Simulation summary

* Ag-Zn-Ga compound Ag6ZnGa5 in C2/m, #12, V_Ga^0 defect (next to 6 Ag, 5 Ga and 1 Zn), 36-atom cell: HSE06 near-Fermi-level density of states (DOS, window half-width ≈ 0.4 eV) 0.278 states/eV per atom
* YSc5N6 in P4/mmm: revPBE0 calculated largest gap near EF 1.627 eV, calculated HOMO-LUMO gap 1.627 eV